First-principles data

Crystal  Symmetry  Case  Functional  Result
AlCa3N3  P4/mmm, tetragonal  -  DFT-r2SCAN  N(E) within ~0.2 eV of E_F 0.250 states/eV per atom
NiPtCo2  I4/mmm, tetragonal  -1% (100) biaxial strain  DFT-r2SCAN  net magnetization 1.26 μB per atom
OsNbSb  F-43m, cubic  -  PBEsol+DMFT  maximum long-time d-shell magnetic moment in the paramagnetic phase 0.056 μ_B; maximum short-time (τ = 0) d-shell moment 1.672 μ_B
AgZn3Ca8  P422, tetragonal  -  PET-MAD-S 1.6 (machine-learned potential)  lowest zone-center optical phonon frequency (negative if imaginary) 26.37 1/cm